DFT results

When the reaction Si-H* + InCp → Si-In* + CpH (ligand exchange on a hydrogen-ended surface) on hydrogen-passivated Si(100)-2×1 surface with one H bonded to each dimer Si atom (1.18 nm² cell) is calculated with r²SCAN+rVV10 (remark: its k-points omit Γ, so the gap may be too wide), the ε$_{HOMO}$ of the starting slab relative to the vacuum level is -5.25 eV, the energy of the slab's lowest unoccupied state relative to the vacuum level before reaction is -3.56 eV and the position of the slab's highest filled level on the vacuum scale following the reaction and release of any volatile product is -4.79 eV.
When the reaction O-GaEt2* + H2 → O-GaHEt* + C2H6 (co-reactant's ligand exchange; following O-H* + GaEt3 → O-GaEt2* + C2H6; the grafted Ga is bonded to one O and one OH of the surface) on α-cristobalite SiO2(101) with 4.9 single silanols per nm² (1.63 nm² cell) is calculated with r²SCAN+rVV10, the position of the slab's highest filled level on the vacuum scale following the reaction and release of any volatile product is -6.66 eV, the E$_{LUMO}$ of the reacted slab vs. vacuum (any gas-phase product removed) is -1.43 eV and the μ$_{after}$ − μ$_{before}$ for the surface in this step (per cell, outward component, without any gaseous product) is 0.02 e Å.
When the etch step *AlF + *O + HF(g) + H2O(g) → *AlF-F + *O-H + H2O(g) (HF splitting its H-F bond over AlF and O, with H2O as the proton's relay) on amorphous Al$_{2}$O$_{3}$ surface with 7.2 fluorine atoms per square nanometer (at a site with one Al that starts bonded to F at 1.78, O at 1.80, O at 1.88, O at 1.88 and O at 1.88 Å, 1.11 nm² cell) is calculated with r²SCAN+rVV10 (remark: a surface atom is also pulled from its site; one patch of a glass that a learned potential made; one site of one small amorphous model; the surface is metastable, as it has a lower form), the highest occupied eigenvalue of the reacted slab, referenced to the vacuum level, with no gas-phase products present is -8.76 eV, the E$_{LUMO}$ − E$_{vac}$ of the slab (after the step, any gaseous product desorbed) is -4.14 eV and the outward dipole difference per cell, μ$_{final}$ − μ$_{initial}$, between the surfaces after and before the step, with any gaseous product desorbed is -0.13 e Å.
When the etch step CF4(g) → CF3 (on 1 O and 1 Zr) + F (on 2 Zr) (CF4 breaking its C-F bond) on bare (001) surface of monoclinic ZrO$_{2}$ (1.07 nm² cell) is calculated with r²SCAN+rVV10 (remark: the surface is metastable, as it has a lower form), the position of the slab's highest filled level prior to reaction, with the vacuum level set to zero is -7.34 eV, the slab LUMO energy vs. vacuum before the reaction step is -3.37 eV and the change Δp in the outward component of the cell's electric dipole moment from the starting surface to the activated complex is 0.41 e Å.
When the reaction N-H* + ScCp3 → N-Sc(C5H5)2* + CpH (first ligand exchange) on β-Si$_{3}$N$_{4}$(0001) surface with 6.0 NH$_{2}$/nm² and 6.0 NH/nm² (1.50 nm² cell) is calculated with r²SCAN+rVV10, the ε$_{HOMO}$ of the starting slab relative to the vacuum level is -4.24 eV, the energy of the slab's lowest unoccupied state relative to the vacuum level before reaction is -0.54 eV, the position of the slab's highest filled level on the vacuum scale following the reaction and release of any volatile product is -4.31 eV and the E$_{LUMO}$ of the reacted slab vs. vacuum (any gas-phase product removed) is -2.06 eV.
We ran r²SCAN+rVV10 on the reaction BH2* + H* → BH* + H2(g) (elimination from an adsorbed fragment; the group's H leaves with the other site's H) at two bonded surface atoms (Ge-BH2 and Ge-H) on otherwise H-passivated Si(110) surface (1.25 nm² cell) (remark: its k-points omit Γ, so the gap may be too wide) and found that its ε$_{HOMO}$ of the starting slab relative to the vacuum level is -5.29 eV, its energy of the slab's lowest unoccupied state relative to the vacuum level before reaction is -3.41 eV, its position of the slab's highest filled level on the vacuum scale following the reaction and release of any volatile product is -5.19 eV and its E$_{LUMO}$ of the reacted slab vs. vacuum (any gas-phase product removed) is -3.53 eV.